Relaxed structures from a DFT study of As on Se's site at the Se core of the 30° Shockley partial in ZnSe (F-43m)

They can include metastable forms and reference structures, such as a clean host or a free molecule. Learned potentials proposed many of the starting structures, and made any amorphous part.

Carriers that the clean core traps (288 Se and 288 Zn atoms, charge +2), relaxed in r2SCAN:
576
Lattice="21.4935 -19.6491 0.9503 20.2659 19.6491 -1.1305 0 0 16.0278" pbc="T T T"
Se 11.011 9.392 -0.543
Zn 27.234 10.238 -0.515
Se 27.234 12.673 -0.472
Se 15.69 6.122 -0.385
Zn 24.95 6.964 -0.409
Se 17.99 9.389 -0.377
Se 24.933 9.405 -0.424
Zn 13.336 10.193 -0.441
Zn 20.304 10.209 -0.372
Se 13.362 12.664 -0.435
Zn 15.693 13.466 -0.359
Zn 22.632 13.494 -0.375
Zn 22.714 3.68 -0.272
Se 22.656 6.126 -0.35
Zn 18.006 6.934 -0.348
Se 20.319 12.665 -0.346
Se 22.68 15.949 -0.296
Zn 18.084 16.761 -0.257
Se 25.235 -0.426 -0.079
Zn 20.579 0.404 -0.108
Zn 27.483 0.46 -0.1
Zn 25.422 -2.883 0.112
Se 30.206 -3.623 0.227
Se 13.912 -6.969 0.33
Zn 30.188 -6.125 0.319
Zn 11.543 -2.891 0.281
Zn 9.288 -6.194 0.534
Se 9.28 -3.765 0.598
Zn 32.56 -2.914 0.576
Se 37.243 -3.718 0.668
Zn 4.728 -2.86 0.778
Se 39.712 -0.427 0.822
Se 32.777 -0.419 0.864
Zn 9.404 0.364 0.946
Zn 37.427 0.415 0.866
Se 4.882 -0.405 0.952
Zn 2.584 0.431 1.002
Se 37.592 2.863 1.064
Zn 5.122 3.691 1.21
Zn 33.085 3.786 1.207
Se 33.068 6.202 1.274
Zn 30.743 0.662 1.405
Se 9.811 2.79 1.356
Zn 7.517 6.918 1.398
Se 30.755 3.028 1.454
Se 12.164 6.064 1.524
Zn 28.408 7.015 1.462
Se 28.405 9.441 1.475
Zn 26.083 13.487 1.547
Zn 12.175 3.576 1.559
Se 26.126 6.151 1.59
Zn 14.485 6.899 1.605
Se 14.495 9.369 1.57
Se 21.464 9.392 1.629
Zn 16.817 10.187 1.623
Zn 23.77 10.219 1.587
Se 16.844 12.651 1.644
Se 23.774 12.666 1.619
Se 16.942 2.851 1.712
Se 23.887 2.853 1.74
Zn 19.247 3.671 1.739
Zn 26.153 3.716 1.661
Se 19.18 6.121 1.661
Zn 21.486 6.943 1.653
Zn 19.165 13.475 1.663
Se 19.221 15.934 1.738
Zn 21.542 16.774 1.72
Se 14.846 -0.431 1.916
Se 21.76 -0.421 1.911
Se 28.703 -0.41 1.928
Zn 17.133 0.407 1.891
Zn 24.047 0.409 1.904
Se 24.269 -16.767 2.12
Zn 19.648 -15.944 2.14
Se 19.615 -3.683 2.073
Se 26.635 -3.673 2.137
Zn 14.971 -2.881 2.121
Zn 21.92 -2.872 2.068
Se 19.706 -13.494 2.212
Se 26.667 -13.5 2.233
Zn 22.027 -12.67 2.193
Se 22.043 -10.214 2.208
Zn 17.415 -9.394 2.246
Zn 24.363 -9.405 2.224
Se 17.378 -6.948 2.217
Se 24.353 -6.943 2.183
Zn 19.687 -6.135 2.168
Zn 26.674 -6.147 2.229
Zn 28.96 -2.896 2.186
Zn 15.124 -12.649 2.296
Se 29.021 -10.251 2.313
Se 15.103 -10.214 2.329
Se 31.357 -6.946 2.344
Zn 12.744 -6.154 2.337
Se 12.691 -3.719 2.285
Zn 31.34 -9.43 2.396
Zn 10.457 -9.413 2.482
Se 10.442 -6.982 2.528
Zn 33.694 -6.175 2.513
Se 33.743 -3.696 2.582
Zn 8.154 -2.927 2.619
Zn 36.097 -2.901 2.675
Se 5.838 -3.718 2.761
Zn 40.873 0.422 2.836
Se 8.305 -0.526 2.86
Se 36.251 -0.435 2.857
Zn 34.002 0.458 2.889
Se 1.404 -0.415 2.977
Zn 6.049 0.415 2.994
Zn 36.484 3.713 3.081
Se 6.288 2.854 3.219
Se 34.158 2.885 3.189
Zn 31.91 7.009 3.294
Zn 8.675 3.546 3.387
Se 8.679 6.049 3.405
Zn 29.552 3.816 3.473
Se 29.588 6.225 3.452
Zn 10.994 6.901 3.508
Se 11.007 9.381 3.461
Zn 27.232 10.233 3.492
Se 27.226 12.666 3.536
Se 13.407 2.823 3.608
Se 15.681 6.106 3.618
Zn 24.951 6.963 3.598
Se 17.986 9.382 3.629
Se 24.931 9.403 3.583
Zn 13.332 10.188 3.564
Zn 20.301 10.204 3.634
Se 13.36 12.661 3.571
Zn 15.691 13.465 3.647
Zn 22.63 13.489 3.632
Se 27.329 2.884 3.669
Zn 15.728 3.648 3.688
Zn 22.717 3.681 3.736
Se 22.657 6.126 3.658
Zn 17.998 6.924 3.657
Se 20.316 12.66 3.661
Se 22.675 15.943 3.71
Se 20.426 2.851 3.754
Zn 18.085 16.762 3.75
Se 11.343 -0.539 3.936
Se 18.3 -0.421 3.906
Se 25.233 -0.426 3.926
Zn 13.605 0.38 3.862
Zn 20.592 0.405 3.904
Zn 27.481 0.46 3.906
Se 20.782 -16.776 4.136
Zn 23.11 -15.942 4.123
Se 16.146 -3.69 4.128
Se 23.11 -3.683 4.086
Zn 18.442 -2.87 4.069
Zn 25.421 -2.884 4.119
Se 23.177 -13.488 4.194
Zn 18.568 -12.667 4.223
Zn 25.503 -12.673 4.226
Se 18.567 -10.217 4.245
Se 25.53 -10.211 4.233
Zn 20.883 -9.401 4.212
Se 20.858 -6.947 4.175
Se 27.865 -6.935 4.248
Zn 16.212 -6.136 4.222
Zn 23.172 -6.142 4.178
Se 30.206 -3.622 4.234
Se 16.25 -13.493 4.288
Zn 13.941 -9.404 4.34
Zn 27.858 -9.411 4.297
Se 13.911 -6.967 4.33
Zn 30.188 -6.123 4.327
Zn 11.529 -2.915 4.321
Se 11.627 -10.214 4.468
Zn 9.274 -6.191 4.552
Se 9.252 -3.765 4.625
Zn 32.56 -2.913 4.583
Se 37.243 -3.718 4.675
Zn 4.723 -2.873 4.788
Se 39.718 -0.426 4.834
Se 4.837 -0.414 4.944
Se 32.775 -0.419 4.87
Zn 37.432 0.414 4.876
Zn 2.554 0.436 4.987
Se 37.594 2.862 5.072
Zn 5.109 3.698 5.207
Zn 33.085 3.787 5.213
Se 33.067 6.203 5.281
Zn 30.742 0.663 5.411
Zn 7.51 6.933 5.371
Se 9.903 2.792 5.451
Se 30.755 3.028 5.461
Se 12.187 6.109 5.533
Zn 28.408 7.013 5.47
Se 28.404 9.439 5.483
Zn 12.211 3.645 5.582
Se 26.126 6.15 5.597
Zn 14.508 6.92 5.611
Se 14.503 9.385 5.576
Se 21.463 9.392 5.636
Zn 16.824 10.196 5.629
Zn 23.77 10.22 5.594
Se 23.776 12.668 5.627
Zn 26.084 13.492 5.554
Se 16.933 2.85 5.713
Se 23.889 2.852 5.748
Zn 19.241 3.667 5.742
Zn 26.154 3.716 5.669
Se 19.177 6.119 5.667
Zn 21.483 6.942 5.659
Se 16.848 12.658 5.651
Zn 19.169 13.479 5.669
Se 19.226 15.938 5.745
Zn 21.547 16.779 5.727
Se 14.81 -0.428 5.894
Se 21.765 -0.422 5.923
Se 28.702 -0.41 5.935
Zn 10.288 0.355 5.868
Zn 17.107 0.404 5.878
Zn 24.05 0.409 5.913
Se 24.26 -16.764 6.122
Zn 19.651 -15.945 6.149
Se 19.616 -3.683 6.083
Se 26.635 -3.674 6.145
Zn 14.974 -2.871 6.124
Zn 21.921 -2.873 6.076
Se 19.707 -13.495 6.22
Se 26.662 -13.494 6.229
Zn 22.029 -12.671 6.202
Se 22.044 -10.215 6.216
Zn 24.365 -9.406 6.233
Se 17.379 -6.949 6.224
Se 24.353 -6.944 6.191
Zn 19.687 -6.134 6.175
Zn 26.674 -6.148 6.239
Zn 28.959 -2.895 6.193
Zn 15.123 -12.647 6.302
Se 15.101 -10.212 6.335
Se 29.019 -10.242 6.309
Zn 17.414 -9.395 6.253
Se 31.357 -6.947 6.35
Zn 12.748 -6.174 6.346
Se 12.704 -3.74 6.295
Zn 31.342 -9.433 6.4
Zn 10.458 -9.422 6.488
Se 10.446 -6.993 6.529
Zn 33.694 -6.177 6.52
Se 33.742 -3.697 6.589
Zn 8.146 -2.882 6.659
Zn 36.096 -2.902 6.681
Se 5.841 -3.712 6.77
Zn 40.886 0.419 6.849
Se 8.201 -0.448 6.86
Se 36.249 -0.435 6.863
Zn 5.972 0.472 6.947
Zn 34.001 0.458 6.895
Se 1.423 -0.411 6.994
Zn 36.483 3.714 7.086
Se 6.281 2.898 7.213
Se 34.158 2.885 7.195
Zn 31.91 7.01 7.303
Zn 8.662 3.672 7.367
Se 8.667 6.13 7.397
Zn 29.553 3.816 7.481
Se 29.589 6.225 7.46
Zn 11.003 6.915 7.521
Se 11.011 9.392 7.471
Zn 27.234 10.238 7.499
Se 27.234 12.673 7.542
Se 13.443 2.848 7.618
Se 15.69 6.122 7.629
Zn 24.95 6.964 7.605
Se 17.99 9.389 7.637
Se 24.933 9.405 7.59
Zn 13.336 10.193 7.573
Zn 20.304 10.209 7.642
Se 13.362 12.664 7.579
Zn 22.632 13.494 7.639
Se 27.329 2.885 7.677
Zn 15.755 3.67 7.702
Zn 22.713 3.68 7.742
Se 22.656 6.126 7.664
Zn 18.006 6.934 7.666
Se 20.319 12.664 7.668
Zn 15.693 13.466 7.655
Se 22.68 15.949 7.718
Se 20.422 2.85 7.759
Zn 18.084 16.761 7.757
Se 18.282 -0.418 7.904
Se 25.235 -0.426 7.934
Zn 13.713 0.423 7.912
Zn 20.579 0.404 7.906
Zn 27.483 0.46 7.914
Se 11.471 -0.47 7.973
Se 20.786 -16.777 8.145
Zn 23.115 -15.944 8.135
Se 16.141 -3.689 8.133
Se 23.111 -3.682 8.094
Zn 18.438 -2.866 8.075
Zn 25.422 -2.883 8.126
Se 23.181 -13.49 8.203
Zn 18.566 -12.666 8.23
Zn 25.512 -12.682 8.237
Se 25.533 -10.218 8.242
Zn 20.882 -9.401 8.218
Se 20.858 -6.947 8.182
Zn 16.211 -6.136 8.228
Zn 23.171 -6.141 8.185
Se 30.206 -3.623 8.241
Se 16.248 -13.493 8.293
Se 18.567 -10.217 8.251
Zn 13.941 -9.406 8.35
Zn 27.862 -9.424 8.308
Se 13.912 -6.969 8.344
Se 27.866 -6.944 8.256
Zn 30.188 -6.125 8.333
Zn 11.543 -2.891 8.295
Se 11.626 -10.212 8.478
Zn 9.288 -6.194 8.548
Se 9.28 -3.765 8.612
Zn 32.56 -2.914 8.589
Se 37.243 -3.718 8.682
Zn 4.728 -2.861 8.792
Se 39.712 -0.427 8.836
Se 32.777 -0.419 8.878
Zn 37.427 0.415 8.88
Se 4.882 -0.405 8.966
Zn 2.584 0.431 9.015
Zn 9.404 0.364 8.961
Se 37.592 2.863 9.078
Zn 5.122 3.691 9.224
Zn 33.085 3.786 9.221
Se 33.068 6.202 9.288
Zn 30.743 0.662 9.419
Se 9.811 2.79 9.37
Zn 7.517 6.918 9.412
Se 30.755 3.028 9.468
Se 12.164 6.064 9.538
Zn 28.408 7.015 9.476
Se 28.405 9.441 9.489
Zn 12.175 3.576 9.573
Se 26.126 6.151 9.604
Zn 14.485 6.899 9.619
Se 14.495 9.369 9.584
Se 21.464 9.392 9.643
Zn 16.817 10.187 9.637
Zn 23.771 10.219 9.6
Se 23.774 12.666 9.633
Zn 26.083 13.487 9.561
Se 16.942 2.852 9.725
Zn 26.153 3.716 9.675
Se 19.18 6.121 9.675
Zn 21.486 6.943 9.666
Se 16.844 12.651 9.658
Zn 19.165 13.475 9.677
Zn 21.542 16.774 9.734
Se 23.887 2.853 9.754
Zn 19.247 3.671 9.753
Se 19.221 15.934 9.752
Se 14.846 -0.431 9.93
Se 21.76 -0.421 9.925
Se 28.703 -0.41 9.942
Zn 17.133 0.407 9.905
Zn 24.047 0.409 9.918
Se 24.269 -16.767 10.134
Se 19.615 -3.683 10.087
Zn 14.971 -2.881 10.134
Zn 21.92 -2.872 10.082
Zn 19.648 -15.944 10.154
Se 19.706 -13.494 10.225
Se 26.667 -13.5 10.247
Zn 22.027 -12.67 10.207
Se 22.043 -10.214 10.222
Zn 24.363 -9.405 10.238
Se 17.378 -6.948 10.231
Se 24.353 -6.943 10.197
Zn 19.687 -6.135 10.181
Zn 26.674 -6.147 10.243
Se 26.635 -3.673 10.151
Zn 28.96 -2.896 10.2
Zn 15.124 -12.649 10.31
Se 29.021 -10.251 10.327
Se 15.103 -10.214 10.342
Zn 17.415 -9.394 10.26
Se 12.692 -3.72 10.299
Zn 31.34 -9.43 10.41
Se 31.357 -6.946 10.358
Zn 12.744 -6.155 10.351
Zn 10.457 -9.412 10.496
Se 10.442 -6.982 10.542
Zn 33.694 -6.175 10.527
Se 33.742 -3.696 10.596
Zn 8.154 -2.926 10.632
Zn 36.097 -2.901 10.689
Se 5.838 -3.718 10.775
Zn 40.873 0.422 10.85
Se 8.305 -0.526 10.873
Se 36.251 -0.435 10.871
Zn 34.002 0.458 10.903
Se 1.404 -0.415 10.991
Zn 6.049 0.415 11.008
Zn 36.484 3.713 11.095
Se 6.288 2.854 11.233
Se 34.158 2.885 11.203
Zn 31.91 7.009 11.308
Zn 8.675 3.546 11.401
Se 8.679 6.049 11.419
Zn 29.552 3.816 11.487
Se 29.588 6.225 11.466
Zn 10.994 6.901 11.522
Se 11.007 9.381 11.475
Zn 27.232 10.233 11.506
Se 13.407 2.823 11.623
Se 15.681 6.106 11.632
Zn 24.951 6.963 11.612
Se 17.986 9.382 11.643
Se 24.931 9.403 11.597
Zn 13.332 10.189 11.578
Zn 20.301 10.204 11.648
Se 13.36 12.661 11.585
Se 27.226 12.667 11.55
Zn 22.63 13.489 11.646
Se 27.329 2.884 11.683
Zn 15.728 3.648 11.702
Zn 22.717 3.681 11.75
Se 22.657 6.126 11.672
Zn 17.998 6.924 11.67
Se 20.316 12.66 11.675
Zn 15.691 13.465 11.661
Se 22.675 15.943 11.724
Se 20.426 2.851 11.768
Zn 18.085 16.762 11.764
Se 18.3 -0.42 11.92
Se 25.233 -0.426 11.94
Zn 13.605 0.38 11.876
Zn 20.592 0.405 11.918
Zn 27.481 0.46 11.92
Se 11.343 -0.539 11.951
Se 20.782 -16.776 12.15
Zn 23.11 -15.942 12.136
Se 16.146 -3.69 12.142
Se 23.11 -3.683 12.1
Zn 18.442 -2.87 12.083
Zn 25.421 -2.884 12.133
Se 23.177 -13.488 12.208
Zn 18.568 -12.667 12.237
Zn 25.503 -12.673 12.24
Se 25.53 -10.211 12.247
Zn 20.883 -9.401 12.226
Se 20.858 -6.947 12.189
Zn 16.212 -6.137 12.236
Zn 23.172 -6.142 12.192
Se 30.206 -3.622 12.248
Se 16.25 -13.493 12.302
Se 18.567 -10.217 12.259
Zn 27.858 -9.411 12.311
Se 13.911 -6.967 12.345
Se 27.865 -6.935 12.262
Zn 30.188 -6.123 12.341
Zn 11.53 -2.915 12.335
Zn 13.941 -9.404 12.354
Se 11.627 -10.214 12.482
Zn 9.274 -6.191 12.566
Se 9.253 -3.764 12.639
Zn 32.56 -2.913 12.597
Se 37.243 -3.718 12.689
Zn 4.723 -2.873 12.802
Se 39.718 -0.426 12.848
Se 32.775 -0.419 12.884
Zn 37.432 0.414 12.89
Se 4.837 -0.414 12.957
Zn 2.554 0.436 13.001
Se 37.594 2.862 13.086
Zn 5.109 3.698 13.221
Zn 33.085 3.787 13.227
Se 33.067 6.203 13.295
Zn 30.742 0.663 13.425
Zn 7.51 6.933 13.385
Se 9.903 2.792 13.465
Se 30.755 3.028 13.475
Se 12.187 6.109 13.547
Zn 28.408 7.013 13.484
Se 28.404 9.439 13.497
Zn 12.211 3.645 13.596
Se 26.126 6.151 13.611
Zn 14.508 6.92 13.625
Se 14.503 9.385 13.59
Zn 16.825 10.196 13.643
Zn 23.77 10.22 13.608
Se 23.776 12.668 13.64
Zn 26.084 13.492 13.568
Se 16.933 2.85 13.727
Zn 26.154 3.716 13.683
Se 19.177 6.119 13.681
Zn 21.483 6.942 13.673
Se 21.463 9.392 13.65
Se 16.848 12.658 13.664
Zn 19.169 13.479 13.683
Zn 21.547 16.779 13.741
Se 23.889 2.852 13.762
Zn 19.241 3.667 13.756
Se 19.226 15.938 13.759
Se 14.81 -0.428 13.908
Se 21.765 -0.422 13.937
Se 28.702 -0.41 13.949
Zn 10.288 0.355 13.882
Zn 17.107 0.404 13.892
Zn 24.05 0.409 13.927
Se 24.26 -16.764 14.136
Se 19.616 -3.683 14.097
Zn 14.975 -2.871 14.138
Zn 21.921 -2.873 14.09
Zn 19.651 -15.945 14.163
Se 19.707 -13.495 14.234
Se 26.662 -13.494 14.243
Zn 22.029 -12.671 14.216
Se 22.044 -10.215 14.23
Zn 24.365 -9.406 14.247
Se 17.379 -6.948 14.238
Se 24.353 -6.944 14.205
Zn 19.687 -6.134 14.189
Se 26.635 -3.674 14.159
Zn 28.959 -2.895 14.207
Zn 15.123 -12.647 14.316
Se 15.101 -10.212 14.349
Se 29.02 -10.242 14.323
Zn 17.414 -9.395 14.267
Zn 26.674 -6.148 14.253
Se 12.704 -3.739 14.309
Zn 31.342 -9.432 14.414
Se 31.357 -6.947 14.364
Zn 12.748 -6.174 14.36
Zn 10.458 -9.422 14.502
Se 10.446 -6.993 14.543
Zn 33.694 -6.177 14.534
Se 33.742 -3.697 14.603
Zn 8.146 -2.882 14.673
Zn 36.096 -2.902 14.695
Se 5.841 -3.712 14.784
Se 8.201 -0.447 14.873
Se 36.249 -0.435 14.877
Zn 40.886 0.419 14.863
Zn 34.001 0.459 14.909
Se 1.423 -0.411 15.008
Zn 5.972 0.472 14.961
Zn 36.483 3.714 15.1
Se 6.281 2.898 15.227
Se 34.158 2.885 15.209
Zn 31.91 7.01 15.317
Zn 8.662 3.672 15.381
Se 8.667 6.13 15.41
Zn 29.553 3.816 15.495
Se 29.589 6.225 15.474
Zn 11.003 6.915 15.535
Se 13.443 2.848 15.632
Se 27.329 2.885 15.691
Zn 15.755 3.67 15.716
Se 20.422 2.85 15.773
Se 18.282 -0.418 15.918
Zn 13.713 0.423 15.927
Se 11.471 -0.47 15.986
Zn 23.114 -15.944 16.149
Se 16.141 -3.688 16.147
Se 23.111 -3.682 16.108
Zn 18.438 -2.866 16.089
Se 20.786 -16.777 16.159
Se 23.181 -13.49 16.217
Zn 18.566 -12.666 16.244
Zn 20.882 -9.401 16.232
Se 20.858 -6.947 16.196
Zn 16.211 -6.136 16.242
Zn 23.171 -6.141 16.199
Se 16.248 -13.493 16.307
Zn 25.512 -12.682 16.251
Se 18.567 -10.217 16.265
Se 25.533 -10.218 16.256
Zn 27.863 -9.424 16.322
Se 27.866 -6.944 16.27
Zn 13.941 -9.406 16.364
Se 11.626 -10.212 16.492
